nickel disilicide (NiSi<sub>2</sub>), open [11-2] step on the (111) surface, fluorite structure, unreconstructed, terrace ending in a whole Si-Ni-Si layer, one layer high, from the vicinal (597) surface with terraces 13.3 Å wide, third lowest-energy edge termination in PBEsol at midway chemical potentials, whose least coordinated atom is Ni with 4 neighbours, with 1 fewer Si atom per period than the crystal and its terraces would have, mean over the Ni atoms with 7 neighbours within 2.80 Å by DFT (PBEsol) -> z − z<sub>bulk</sub> (z along the outward normal of the vicinal surface) -0.04 Å, mean bond strain with respect to the bulk crystal -0.9 %, occupied d-band center relative to the Fermi level -3.30 eV